| formula | space group | system | theory | remark | substitution energy [eV] |
|---|---|---|---|---|---|
| BaMoO4 (barium molybdate) | C2/c | Ca substituting for Mo, 1 in 4 | rMS-RPBEl | doubtful: it includes the strain energy of another functional's geometry | 7.61 |
| Al2Ge2O7 | P2_1/m | In substituting for Ge (site 1 of 2), 1 in 8 | PBEsol | - | 2.72 |
| Ba2Pd4As3Bi | C222 | Ag substituting for Pd (site 2 of 3), 1 in 12 | PBEsol | - | 0.57 |
| Heusler NbRu2Al | - | Fe substituting for Ru, 1 in 16 | MACE-MPA-0 (machine-learned potential) | - | 0.73 |
| BaLa2Te4 | Cmcm | Bi substituting for Te (next to 2 Ba and 2 La), 1 in 16 | PBEsol | - | 2.41 |
| LiSrBi | Pnma | Ca substituting for Sr, 1 in 8 | PBEsol | - | 0.14 |
| BaGaP2O8 | P-3 | Sb substituting for P, 1 in 6 | HSE06 | - | 5.62 |
| A15 V3Sn | Pm-3n | Ag substituting for V, 1 in 24 | r²SCAN-L | doubtful: it includes the strain energy of another functional's geometry | 0.95 |
| RuRhNiAl3 | P4mm | Cd substituting for Al (next to 6 Al, 4 Ni and 4 Ru), 1 in 12 | HSE06 | - | 2.64 |
| Ga5Al2Sb7 | I-4m2 | Ge substituting for Sb (site 4 of 4), 1 in 14 | PBEsol | - | 0.57 |
| MgCuSi | P31m | Ge substituting for Si (next to 6 Cu and 3 Mg), 1 in 9 | r2SCAN | - | -0.06 |
| NbWSe3Te | P3m1 | Br substituting for Te (site 2 of 2), 1 in 6 | rVV10 | - | -0.23 |
| InAl5Sb6 | P3m1 | Ge substituting for In, 1 in 4 | LDA | doubtful: it includes the strain energy of another functional's geometry | 0.98 |
| WP2 | Cmc21 | Sn substituting for P (4-fold site), 1 in 24 | r2SCAN | - | 2.19 |
| Sc3Rh4Ga | R-3m | Pt substituting for Rh (8-fold site), 1 in 16 | r²SCAN+SOC | - | 0.00 |
| CdSiP2 (cadmium silicon phosphide) | I-42d | Bi substituting for Cd, 1 in 10 | PBEsol | doubtful | 2.20 |
| cubic magnesium peroxide | - | Be substituting for Mg, 1 in 16 | PET-OMat-S (machine-learned potential) | - | 1.48 |
| MgCd3Sn2O8 | Imm2 | Sb substituting for Sn, 1 in 4 | PBEsol | - | 1.21 |
| FeNiGa2 | P4/mmm | Zn substituting for Ga, 1 in 16 | PBEsol | - | 0.26 |
| padmaite (PdBiSe) | - | Pt substituting for Pd, 1 in 8 | PBEsol | - | 0.07 |
| Ti6Ga2P | P-62m | Mn substituting for Ti (12-fold site), 1 in 18 | r²SCAN+rVV10 | doubtful: it includes the strain energy of another functional's geometry | 0.94 |
| SrCuSi3 | I4mm | In substituting for Si (5-fold site), 1 in 27 | PBEsol | - | 0.59 |
| Sr2Au3AgAl4 | C222 | Zn substituting for Al (site 3 of 3), 1 in 12 | r²SCAN+SOC | doubtful: it includes the strain energy of another functional's geometry | 0.31 |
| K2ZrTaO6 | Fm-3m | Nb substituting for Zr, 1 in 4 | r²SCAN+SOC | - | -0.44 |